First-principles data

| Crystal | Space group | System | Theory | Remark | Result |
|---|---|---|---|---|---|
| MoSeTe | P-3m1 | sheet, 5 layers | PBE+D3(BJ) | doubtful | ionization energy 4.10 eV |
| Ga4AlSb5 | Imm2 | - | r2SCAN | - | volume 29.0 Å³/atom |